[r2SCAN+D4] MgZn6O7 [Imm2, No. 44], (001)-plane biaxial strain: +3%: conduction-band effective mass = 0.21 m_e
[r2SCAN] ordered Ga0.25Al0.75N [Pm, No. 6], (010)-plane biaxial strain: -2%: conduction-band effective mass = 0.30 m_e
[r2SCAN] VReS4, sheet: conduction-band effective mass = 0.53 m_e
[PBEsol] SnZn3O4 [Cm]: conduction-band effective mass = 0.61 m_e